zirconium tantalum niobium sulfide Zr2TaNb5S12 [P1]
functional: hybrid DFT (HSE06)
formation energy: -1.28 eV/atom

Ba2Ca2Ag3AuBi4 [Cm]
functional: hybrid DFT (HSE06)
remark: doubtful: it includes the strain energy of another functional's geometry
formation energy: -0.74 eV/atom

MgGeS2 [P6_3mc]
functional: r2SCAN+rVV10+SOC
formation energy: -0.84 eV/atom

intermetallic HfSn2 [I4/mmm]
functional: DFT (PBEsol)
formation energy: -0.25 eV/atom

CuK4TlO2S [P4/mmm]
functional: hybrid DFT (HSE06)
formation energy: -0.92 eV/atom

half-Heusler TiRhSb [F-43m]
functional: vdW-DF
formation energy: -0.72 eV/atom

GaCdAsS [R3m]
functional: DFT (PBEsol)
formation energy: -0.46 eV/atom

CdCu2SiSeTe3 [Cm]
functional: SevenNet-l3i5 (machine-learned potential)
formation energy: -0.23 eV/atom

zirconium platinum silicide ZrPtSi [Pnma]
functional: hybrid DFT (HSE06)
remark: doubtful: it includes the strain energy of another functional's geometry
formation energy: -1.34 eV/atom

Rb2SBr4 [I4/mmm]
functional: DFT (r2SCAN)
formation energy: -1.23 eV/atom

Sc2Cu2SeSTe2 [C2]
functional: r2SCAN+D3(BJ)-ATM
formation energy: -1.07 eV/atom

Hf4ZrS5Se5 [P3m1]
functional: rVV10
formation energy: -1.49 eV/atom

calcium tin telluride CaSn3Te4 [Pm-3m]
functional: DFT (PBEsol)
formation energy: -0.62 eV/atom

titanium(IV) nitride [Pnma]
functional: DFT (PBEsol)
remark: doubtful: two programs disagree under PBEsol
formation energy: -1.49 eV/atom

Bi2CdCaS4Br2 [C2/m]
functional: DFT (r2SCAN)
formation energy: -1.13 eV/atom

orthorhombic SnTi3
functional: r2SCAN+SOC
formation energy: -0.34 eV/atom